Simulation summary

clean Ru(0001) + 1.3 Cl/nm², recoil ejection of RuCl from the surface, kick along the outward normal to the group fragment of 1 Ru and 1 Cl as a whole with ligands that it shared with its neighbours, which has 9 Ru-Ru and 2 Cl-Ru bonds to the surface and whose Ru lies 1.95 Å below the highest atom, 0.76 nm² cell at 0 K, one trajectory after a recoil of 8.844 eV by r2SCAN molecular dynamics => rise of the fragment of 1 Ru and 1 Cl (at 15.64 fs) 0.54 Å, rise of the fragment of 1 Ru and 1 Cl (at 32.31 fs) 1.06 Å, rise of the fragment of 1 Ru and 1 Cl (at 50.37 fs) 1.56 Å, rise of the fragment of 1 Ru and 1 Cl (at 71.49 fs) 2.07 Å, rise of the fragment of 1 Ru and 1 Cl (at 94.24 fs) 2.52 Å, rise of the fragment of 1 Ru and 1 Cl (at 124.44 fs) 3.00 Å